Bi4Se7Si (space group #164) was studied in DFT (LDA) (remark: doubtful: the gap is so narrow that the bands may be inverted), where its electron effective mass equals 0.15 m0. Within DFT-HSE06, GeLi2RaSe4 (space group #121) is found to have an electron effective mass of 0.40 m0. Within DFT-HSE06, Ga4In3N7 (space group R3m) is found to have an electron effective mass of 0.24 m0. AlAsGaP (space group #156) was studied in MS2 (remark: doubtful), where its electron effective mass equals 0.26 m0. InO3Si (space group #162) (-3% strain along [1-100], no Poisson relaxation) was studied in DFT-r2SCAN, where its electron effective mass equals 0.37 m0. Within r²SCAN+D3(BJ), C7H6As2 (space group P21) is found to have an electron effective mass of 1.31 m0. Within MS-PBEl, TlKS (space group Pnma) is found to have an electron effective mass of 0.77 m0. HLaS (space group #187) (pressurized to 9 GPa) was studied in PBEsol+D3(BJ), where its electron effective mass equals 0.34 m0. Within HSE06+D3, silicon tetrafluoride (SiF4) (space group #15) is found to have an electron effective mass of 0.64 m0. MgCrGaO4 (space group Imma) was studied in DFT-r2SCAN (remark: not the ground state; doubtful), where its electron effective mass equals 0.56 m0. Within AK13, AlLu4NO8Si (space group #14) (remark: doubtful) is found to have an electron effective mass of 2.64 m0. Cs2HfF6 (space group Fm-3m) was studied in mBEEF, where its electron effective mass equals 0.52 m0. Within DFT-PBEsol, F6GaTl (space group #148) (-1.5% (0001) biaxial strain) is found to have an electron effective mass of 0.54 m0. Within DFT-r2SCAN, As4CaMg5 (space group #164) is found to have an electron effective mass of 0.38 m0. Bi2Si3O9 (space group P63/m) (-2.4% uniaxial strain along [1-100]) was studied in DFT-PBEsol, where its electron effective mass equals 0.80 m0. GaHSiSr (space group #156) was studied in rev-vdW-DF2, where its electron effective mass equals 0.27 m0.